DFT results

transition-state theory on optB88-vdW//r²SCAN+rVV10 run on amorphous SiO2 surface with an OH density of 4.1 nm⁻², reaction O-H* + Ru(EtCp)2 → O-Ru(EtCp)* + EtCpH (Ru(EtCp)2 = bis(ethylcyclopentadienyl)ruthenium) at a full inhibitor layer of dichlorodimethylsilane (bound by SiMe2Cl2 + H* → SiC2H6Cl* + HCl; 2.8 per nm²), A = 1.45 nm², P = 10 Pa (remark: not checked against measurements; one patch of a glass that a learned potential made; the slab has a lower form; with estimated vibrations) finished: log10 of the net rate per site in s⁻¹, ignoring competing reactions (150 °C) = -20.3, log10 of the net rate per site in s⁻¹, ignoring competing reactions (250 °C) = -16.7, log10 of the net rate per site in s⁻¹, ignoring competing reactions (350 °C) = -14.5